crystal  symmetry  system  functional  result
Co<sub>4</sub>Te<sub>3</sub>Se  Pmm2  -  r2SCAN+rVV10  formation energy -0.09 eV per atom
FeV<sub>2</sub>O<sub>6</sub>  P4<sub>2</sub>/mnm  -  r2SCAN  volume 9.8 Å³ per atom
ZrTaOsIr  Cmcm  -  PBE  bulk modulus 222 GPa
K<sub>2</sub>NiIrO<sub>6</sub>  C2/c  -  r2SCAN+U  formation energy -1.20 eV per atom
yttrium niobate (YNbO<sub>4</sub>)  P2/c  gap: HSE06, wavelength: 589, thickness: 500  an independent-particle absorption spectrum (r2SCAN, shifted to HSE06's gap)  computed height of the onset of absorption above the band gap 0.44 eV; spread of the onset of absorption between polarisations 0.13 eV; absorption coefficient at 589 nm 0.00 per μm; limiting solar efficiency of a film 500 nm thick 0.0 %; refractive index at 589 nm 2.15; birefringence at 589 nm 0.137
GaSeBr  P3m1  -  r2SCAN+rVV10  formation energy -0.82 eV per atom
CsTlCr<sub>2</sub>Cl<sub>6</sub>  Cc  -  r2SCAN+U+rVV10  formation energy -1.54 eV per atom
RbNaFe2O4  C2  -  PBE  volume 15.5 Å³ per atom